PBEsol on HSE06 geometries predicts that a F interstitial defect (Fᵢ) in wurtzite gallium nitride (charge 0, spin 1/2, about Cs symmetry, nucleus: Ga with 4 N at 1.93 to 1.95 Å, 4.1 Å from the atom with the most spin, mean of 2 alike) (remark: this charge is never the stable one; the sign means little, as η is near 1) has a ⁶⁹Ga quadrupole coupling constant of -1.35 MHz.